Simulation summary

1. isolated Ag adatom at the A-type step (square microfacet) of Hf(0001): DFT (PBEsol) (remark: the same calculation in r2SCAN+rVV10 missed its lab check on barriers) upper-terrace surface diffusion activation energy, hop mechanism 0.135 eV, ledge diffusion barrier, hopping at the foot of the step 0.311 eV, step-edge crossing barrier for a downward hop, referenced to the adatom at the upper edge 0.580 eV, saddle-point energy for hopping down the step relative to the terrace-diffusion saddle point 0.599 eV, Eex for descent of the step (from the upper edge) 0.966 eV, EES (exchange), descent saddle relative to terrace saddle 0.985 eV
2. Zn2SnO4 (P4122), with 6.25% of Zn replaced by Ce (1.5 × 10^21 cm^-3), periodic array of neutral dopants, site beside 4 O, at the undoped r2SCAN lattice, site symmetry 2, no spin-orbit coupling: HSE06 on r2SCAN geometries (remark: not checked against measurements) electron–dopant coupling strength (RMS matrix element × cell volume, Δk = 0.81 Å⁻¹, 1.69 eV from the CB edge) 2 eV Å³
3. bare (110)-oriented tantalum surface, C atom (bonded to H and 2 C, and to 2 Ta of the surface) of intact adsorbed hexafluoroacetylacetone (enol), coverage 0.81 per nm²: r2SCAN+rVV10 carbon–hydrogen bond length 1.09 Å, d(C–C) 1.51 Å, shortest adsorbate–surface C–Ta distance 2.37 Å, length of the longest bond from carbon to surface tantalum 2.41 Å, height above the topmost non-hydrogen atom of the adsorbate-free surface 1.9 Å
4. cubic yttrium sesquioxide, hydrogen interstitial defect (H_i), net spin 0 μB at charge +1 and 1 μB at charge 0: HISS (remark: one charge is never the lowest (negative U); such values missed their lab check) vertical photoionization energy for electron emission from charge state 0 2.08 eV
5. β-Ga2O3 (C2/m) with I on 5.56% of the O sites (3.2×10²¹ cm⁻³), periodic array of neutral dopants, site beside 3 Ga (1 of them tetrahedral), at the undoped r2SCAN lattice, no spin-orbit coupling: LAK on r2SCAN geometries (remark: not checked against measurements) Fermi energy measured from the bottom of the conduction band 1.675 eV
6. cubic beryllium telluride (BeTe) (space group F-43m), in tension along [111], other stresses relaxed: r2SCAN meta-GGA transverse strain ε⊥ orthogonal to [1-10] and the load under an applied tensile strain of 1% -0.2 %, transverse strain ε⊥ orthogonal to [1-10] and the load under an applied tensile strain of 2.5% -0.4 %, transverse strain ε⊥ orthogonal to [1-10] and the load under an applied tensile strain of 5% -0.7 %, transverse strain ε⊥ orthogonal to [1-10] and the load under an applied tensile strain of 7.5% -1.0 %, transverse strain ε⊥ orthogonal to [1-10] and the load under an applied tensile strain of 10% -1.2 %, transverse strain ε⊥ orthogonal to [1-10] and the load under an applied tensile strain of 12.5% -1.3 %
7. cubic PtAl (space group P2_13), freestanding (100) thin film (t = 0.73 nm), 6 atomic layers, both faces Al/Pt-terminated and cut 0.92 Å above the next Al/Pt layer, with 4.2 H atoms/nm² adsorbed in an ordered layer on the top face, 300 K, current along the more conductive in-plane <100> axis: PBEsol on rescaled r2SCAN geometries (remark: not checked against measurements) G_ball/W 3.32 G₀/nm, ballistic conductance per unit cross-sectional area 0.353 ×10¹⁵ S/m², ballistic conductance per unit area relative to bulk 1.69, conductivity relative to bulk at the same constant relaxation time 1.54, fraction of the adsorbate-free film's ballistic conductance along the same lattice direction 0.722
8. amorphous phase of Sc2O3, one Ne atom, at one cell's bottleneck, in a ring of 3 Sc and 3 O atoms, centred 1.8 Å from the nearest atom of the undisturbed glass, closest contact Ne to O 2.15 Å: PBE0-D3(BJ) on r2SCAN+rVV10 geometries (remark: not checked against measurements; a learned potential made the glass) permeation activation energy EP (maximum along the most favorable pathway through the glass, measured from the free gas) 3.03 eV, percolation barrier for diffusion through the glass, measured from the deepest site 1.84 eV
9. outward diffusion of F at the Pd(111) surface, the most weakly bound atom of an adsorbed layer of 10.1 F atoms/nm² (6 per cell), with the others left on the surface, from its most stable site up to 2.15 Å deep to that on the surface: RPBE on rescaled rev-vdW-DF2 geometries (remark: not checked against measurements; a host atom moved far off its site; metastable, as a structure with a displaced host atom lies lower; the saddle leads to a state with a displaced host atom; not the effective barrier, as the route passes a lower minimum that would trap the atom) ETS − EIS without zero-point energy 0.07 eV
10. 4H-SiC (space group P63mc), P on Si's site next to a vacancy of C, on the hexagonal site of Si and the quasi-cubic site of C, net spin 0 μB at charge +3 and 1 μB at charge +2, in a metastable form at charge +2: HSE06 hybrid DFT (remark: the pair isn't bound at some charges; such energies were too low in their lab check) vertical photoluminescence energy for electron capture at charge +3 1.96 eV, vertical photoionization energy for electron emission from charge state +2 3.01 eV, vertical luminescence energy for valence-band hole capture, initial defect charge +2 0.13 eV, Franck-Condon photoionization energy for hole release from charge +3 1.18 eV
11. S on Si's site near the interface of pseudomorphic Si0.75Ge0.25 on Si(001), 2.1 Å into the Si from interface 1, at a site bonded to 4 Si: TASK (remark: one site in one model; the same calculation in HSE06 missed its lab check) defect effective U parameter centered on charge state +1 0.59 eV
12. decomposition of adsorbed SiH2F to adsorbed SiHF and adsorbed H on silicon-terminated HfSi(210) (indexed with b < c < a): RPBE//rev-vdW-DF2 transition-state energy relative to the adsorbed reactant 0.27 eV